Q: What does phonons alone in PBEsol, at 300 K, with spin-orbit coupling give for ScZrPd6 [Fm-3m]?
A: The intrinsic (phonon-limited) resistivity ρ_e-ph at T = 300 K with spin-orbit coupling (SOC) is 6.96 μΩ·cm and the electronic mean free path ℓ at T = 300 K with spin–orbit interaction is 39.9 nm.

Q: What does phonons alone in PBEsol, at 300 K, with spin-orbit coupling give for Tl2In [P63/mmc]?
A: The intrinsic (phonon-limited) resistivity ρ_e-ph at T = 300 K with spin-orbit coupling (SOC) is 19.89 μΩ·cm and the electronic mean free path ℓ at T = 300 K with spin–orbit interaction is 5.9 nm.

Q: What does phonons alone in PBEsol, at 300 K, with spin-orbit coupling give for TiTa₂Re₂ [I4/mmm]?
A: The intrinsic (phonon-limited) resistivity ρ_e-ph at T = 300 K with spin-orbit coupling (SOC) is 9.83 μΩ·cm and the electronic mean free path ℓ at T = 300 K with spin–orbit interaction is 12.1 nm.

Task: estimate the phonons alone in PBEsol, at 300 K, with spin-orbit coupling result for NaCl-type scandium bismuthide.
Answer: intrinsic (phonon-limited) resistivity ρ_e-ph at T = 300 K with spin-orbit coupling (SOC) 22.40 μΩ·cm and electronic mean free path ℓ at T = 300 K with spin–orbit interaction 17.4 nm

Task: estimate the phonons alone in PBEsol, at 300 K, with spin-orbit coupling result for Lu₃Sc₄MgIr₈ [Pm3̄m].
Answer: intrinsic (phonon-limited) resistivity ρ_e-ph at T = 300 K with spin-orbit coupling (SOC) 3.31 μΩ·cm and electronic mean free path ℓ at T = 300 K with spin–orbit interaction 72.6 nm

Task: estimate the phonons alone in PBEsol, at 300 K, with spin-orbit coupling result for MgHfH4 [R-3m].
Answer: intrinsic (phonon-limited) resistivity ρ_e-ph at T = 300 K with spin-orbit coupling (SOC) 16.58 μΩ·cm and electronic mean free path ℓ at T = 300 K with spin–orbit interaction 16.0 nm